Simulation summary

When the initial uptake of HfI4 after the inhibitor butanal (100 Pa; a full layer wherever it stays) on bare Ru(0001) surface relative to amorphous SiO$_2$ with 4.1 OH nm⁻² (precursor partial pressure 10 Pa) is calculated with transition-state theory on rev-vdW-DF2//r2SCAN+rVV10 (no better than guessing on published processes) (remark: this method missed its lab check on sticking probabilities; first steps on ideal surfaces, not a film's selectivity; one patch of a glass that a learned potential made; the reference surface relaxed to a lower form; the slab has a lower form; this approach missed its lab check on selectivity; uptake on Ru(0001) is rough), the decadic logarithm of the uptake rate ratio r(Ru(0001))/r(SiO$_2$) at 150 °C is -4.5, the decadic logarithm of the uptake rate ratio r(Ru(0001))/r(SiO$_2$) at 250 °C is -4.8 and the decadic logarithm of the uptake rate ratio r(Ru(0001))/r(SiO$_2$) at 350 °C is -4.7.